Calculated properties

Within r2SCAN+U shifted to the HSE06 gap, K2CdFeO4 (space group I-4, tetragonal) is found to have a calculated absorption threshold measured from the band-gap energy of 0.05 eV, a direct absorption edge (α = 10 μm⁻¹) of 2.79 eV, a direct absorption coefficient at 589 nm of 0.00 per μm and a limiting efficiency of a 0.5-micrometre-thick solar cell based on the direct absorption spectrum of 9.5 %.